pyrargyrite Ag₃SbS₃ (R3c) | HSE06 + spin-orbit coupling | undoped conductivity over relaxation time (a, 900 K): 0.00091 ×10¹⁸ per Ω m s | undoped conductivity over relaxation time (c, 900 K): 0.00072 ×10¹⁸ per Ω m s
Li₂BeSiS₄ (I4̄), evaluated at temperature T = 300 K | r2SCAN | frequency below which heat is carried in 100 nm grains (50%): 95 cm-1 | frequency below which heat is carried in 100 nm grains (90%): 202 cm-1